{"compound": "Ti2BrCl3I2", "space_group": "Pm", "method": "DFT-LDA", "remark": "doubtful: it includes the strain energy of another functional's geometry", "mixing enthalpy with respect to Cmcm TiBr2I and Cmcm TiCl2I [meV per atom]": 1.579}
{"compound": "TiBrClI", "space_group": "P21/m, #11", "method": "r²SCAN+D3(BJ)", "remark": "doubtful: it includes the strain energy of another functional's geometry", "mixing enthalpy with respect to Cmcm TiBr2I and Cmcm TiCl2I [meV per atom]": -1.907}